Simulation summary

* Mg-for-Hf substitution at the (010)-plane 180° ferroelectric domain wall in o-phase (Pca2_1) HfO2, tetragonal motif maintained across the boundary, polar layers not offset, defect with charge -2 at (0, 0, 0) in the paraelectric parent cell, 53 Å² of boundary per defect: r2SCAN on r2SCAN+rVV10 geometries (remark: not checked against measurements; uncorrected for its images' field, which can attract the wall) defect–domain-wall binding energy (positive = attractive) 0.044 eV, abs(ΔE) between the two domains 0.001 eV
* a vacancy of Al at the 180° domain wall on (21-30) in wurtzite AlN, an IDB* with a kink every 2½ cells, whose step moves those kinks, charge -3, one defect per 123 Å² of wall: HSE06 on r2SCAN+rVV10 geometries (remark: not checked against measurements; the wall is held partway through a step, so it depends on the defects' spacing; uncorrected for its images' field, which can attract the wall) defect–domain-wall binding energy (positive = attractive) 0.717 eV
* La-for-Hf substitution at the (010)-plane 180° ferroelectric domain wall in o-phase (Pca2_1) HfO2, with the tetragonal pattern reversed and the polar layers in register, which is locally Pbca, at -2% biaxial strain across the polar axis, charge -1, defect at (0, 0, 0) of the non-polar parent's cell, one defect per 52 Å² of wall: r2SCAN on r2SCAN+rVV10 geometries (remark: not checked against measurements; uncorrected for its images' field, which can attract the wall) defect–domain-wall binding energy (positive = attractive) 0.066 eV, abs(ΔE) between the two domains 0.001 eV
* Na substituting for Zn at the 180° domain wall on (21-30) in wurtzite ZnO, an IDB* broken by a kink at every 2.5 cells, which steps forward by shifting these kinks along, carrying one defect of charge -1 on every 89 Å² of wall: PBEsol on r2SCAN+rVV10 geometries (remark: not checked against measurements; uncorrected for its images' field, which can attract the wall) defect–domain-wall binding energy (positive = attractive) 0.082 eV, abs(ΔE) between the two domains 0.000 eV